Simulation summary

Formula	Symmetry	Case	Functional	Remark	Result
monoclinic hafnium(IV) oxide	P21/c	Cu(i)–Mg(Hf) complex, lowest-energy configuration for each charge state	DFT (r2SCAN)	not checked against measurements	relaxation volume at charge -1, Fermi level at the top of the valence band 5.9 Å^3; relaxation volume in charge state -1 with the Fermi level at the conduction band minimum 5.1 Å^3; dE_f/dε_∥ ((001) biaxial strain, tension positive, charge state -1, EF = E_VBM) -67 meV/%; slope of defect formation energy vs. tensile strain, uniaxial stress along [100], charge -1, Fermi level at the valence band edge -77 meV/%
H-terminated Si(100)-(2×1), one H per surface dimer atom	-	H2 adsorbed, 1.18 nm² supercell	optB88-vdW//r2SCAN+rVV10	not checked against measurements	adsorption energy for molecular (undissociated) adsorption, negative if favourable -0.07 eV
a 6-atom Sb cluster on bare cubic TaN(100), distorted	-	unreacted with the surface	DFT (PBEsol)	the same calculation in r2SCAN+rVV10 missed its lab check; a soft, vacancy-free slab, unlike the real crystal	energy of the heaped or upright form less the flat-lying form 0.78 eV
Mo(110) slab, initially bare, with N surface coverage of 10.7 atoms per square nanometre	-	reaction 1/2 N2(g) → N(surface), 0.84 nm² surface cell	rev-vdW-DF2//r2SCAN+rVV10	r2SCAN+rVV10 missed its lab check; a rebuilt layer, which a real surface needn't reach	integral reaction energy at this coverage, averaged from zero coverage -1.52 eV; average ΔE of reaction over the coverage range from 7.2 per nm² to the present coverage -1.02 eV
lanthanum ruthenium boride (LaRu3B2)	P6/mmm	r2SCAN-relaxed structure	PBEsol + Boltzmann transport with a constant relaxation time	the same calculation in r2SCAN missed its lab check on Hall coefficients for a constant mean free path	weak-field ordinary Hall coefficient at 295 K with the magnetic field along the a axis 1.44 ×10⁻¹⁰ m³/C; low-field ordinary Hall coefficient RH at 295 K for B ∥ c 0.559 ×10⁻¹⁰ m³/C; ordinary Hall coefficient R0 in the weak-field limit at 295 K, averaged over directions (negative for electron-like carriers) 1.15 ×10⁻¹⁰ m³/C
Al3Sc(111) / TaN(0001) (WC type, Ta-terminated) coincidence interface containing interstitial O	-	interfacial solute density of one atom per 0.87 nm², 1:4 surface cells in coincidence at 0°, TaN side strained by -1.6% and -1.6%	DFT (r2SCAN)	this method missed its lab check; an idealized interface, with no sites tried inside the TaN; the host has moments that may be an artifact; the conductor would break within itself first	Rice-Wang ΔW_sep per solute, solute retained on the cleaved Al3Sc surface (< 0 embrittling) -1.47 eV; shift in the work of separation per unit interface area due to segregation, for cleavage leaving the solute on Al3Sc -0.27 J/m2
α-quartz SiO2	P3221	C on Si's site next to Ga on Si's site, charge -1, C1 symmetry, local vibrational mode: the 3rd highest of 5, in a phonon gap	DFT (r2SCAN)	its lab check passed, but had no case like this	harmonic vibrational frequency shift on substituting ¹³C for the defect's ¹²C -11.0 cm-1; harmonic isotopic shift on replacing ¹⁶O with ¹⁸O at a site 1.43 Å from the defect's C -18.7 cm-1
(001)-oriented ferroelectric KNbO3 film (P4mm) sandwiched between short-circuited iridium-terminated IrAl(001) electrodes	-	monodomain ferroelectric of 17 cation planes with NbO2 terminations, CsCl-type IrAl epitaxially strained to it, atomically sharp interfaces	PBEsol on r2SCAN+rVV10 geometries	the same calculation in r2SCAN+rVV10 missed its lab check; the electrode is strained by up to 6.1%; sensitive to the k-mesh; carriers spilled into the film in r2SCAN+rVV10, so barriers and fields reflect a pinned band edge, not the interface; includes any change in the interface's bonding	ferroelectric modulation of the electron barrier height (polarisation away from minus towards the electrode) 0.61 eV